Calculated properties

Task: estimate the r²SCAN+rVV10 with HSE06 band edges result for vanadium on the W site in F4 O1 W1 in I4 (in the growth regime where the defect forms most readily).
Answer: formation energy (EF = Eg/2) 1.94 eV